{"compound": "α-argentic fluoride", "space_group": "Pbca", "system": "sheet, 1 layer thick", "method": "revPBE+D3(BJ)", "work function [eV]": 7.08}
{"compound": "(111) Cu3Au-type Ni3Mn surface", "system": "8.1 Å thick film", "method": "GGA-PBEsol", "work function [eV]": 4.94}
{"compound": "monoclinic PdTiMoS6", "space_group": "Cm", "system": "sheet, 1 layer thick", "method": "r²SCAN+rVV10", "remark": "doubtful", "work function [eV]": 5.82}
{"compound": "wurtzite gallium mononitride", "system": "Cu_i (q = 0), 36-atom host supercell, Ga-rich regime", "method": "GGA-PBEsol", "formation energy [eV]": 5.65}
{"compound": "(001) monoclinic magnesium metagermanate surface", "space_group": "C2/m", "system": "22.9 Å thick film", "method": "GGA-PBE", "ionization energy [eV]": 6.26}
{"compound": "monoclinic ordered In0.5Ga0.5Sb", "space_group": "C2", "method": "PET-MAD-S 1.6+D3(BJ) (machine-learned potential)", "bulk modulus [GPa]": 46}
{"compound": "CoFe", "system": "(110) film, roughly 12 Å in thickness, outermost Fe sites occupied by Ru", "method": "r²SCAN", "magnetic moment [μB per atom]": 2.23}
{"compound": "(11-20) trigonal Cd2HgSeTe2 surface", "space_group": "P3m1", "system": "4.5 Å thick film", "method": "GGA-PBEsol", "ionization energy [eV]": 5.33}
{"compound": "rock-salt lanthanum monoarsenide", "system": "Ca_La, dopant: Ca, 6.25%", "method": "GGA-PBE", "density of states within about 0.4 eV of the Fermi level [states/eV per atom]": 0.212}
{"compound": "Ta3NbW4", "space_group": "Pmmm", "method": "r²SCAN", "density [g/cm³]": 16.86, "mean distance to the nearest neighbour [Å]": 2.777, "lattice constant a [Å]": 3.225, "lattice constant b [Å]": 4.536, "lattice constant c [Å]": 9.227, "mean distance from W to its 8 nearest neighbours [Å]": 2.789}
{"compound": "ZnO", "space_group": "P42/mnm", "method": "HSE06@PBE", "calculated smallest direct gap [eV]": 2.572, "observed": "ZnO (P63mc): band gap 3.2 eV (300 K)"}
{"compound": "rhombohedral BiSbTe3", "space_group": "R3m", "system": "sheet, number of layers: 3", "method": "r²SCAN+rVV10", "remark": "doubtful", "electron affinity [eV]": 4.43}